IGZO (InGaZnO4) [P2/m, monoclinic], H–Zn defect pair (H_i–Zn_Ga), Ga and Zn ordered in rows, charge 0, atom: O with 1 Ga at 1.86 Å and 3 Zn at 1.94 to 2.23 Å, 1.9 Å from the defect
functional: PBEsol ΔSCF on r2SCAN geometries
remark: such values missed their lab check
ΔEB(O 1s) relative to the same site in the perfect lattice: -0.32 eV
O 1s core-level binding energy shift relative to the average over O sites in the perfect crystal: -0.06 eV

α-cristobalite SiO2(101) with 4.9 single silanols per nm², O atom (in a molecule with no bond to the surface; bonded to C; accepting 2 H bonds from O) of intact adsorbed EtCOOH, coverage 0.61 per nm²
functional: r2SCAN ΔSCF on r2SCAN+rVV10 geometries
remark: not checked against measurements
core-level O 1s binding-energy shift (relative to O bonded to C in gaseous EtCOOH): -0.06 eV
initial-state part of the O 1s shift (relative to O bonded to C in gaseous EtCOOH): 0.91 eV
final-state (screening) part of the O 1s shift (relative to O bonded to C in gaseous EtCOOH): -0.97 eV